DFT results

RPA+ on r²SCAN's orbitals predicts that Co migration by the interstitial mechanism in WS2 (bulk 2H, charge 0, unpaired electrons: 1) (remark: this method missed its lab check) has a migration barrier (within the (0 0 1) plane) of 0.93 eV. RPA+ on r²SCAN's orbitals predicts that Cl$_{i}$ diffusion in GaN (gallium nitride) (-1 charge state) (remark: this method missed its lab check) has a migration barrier (within the (0 0 1) plane) of 1.26 eV.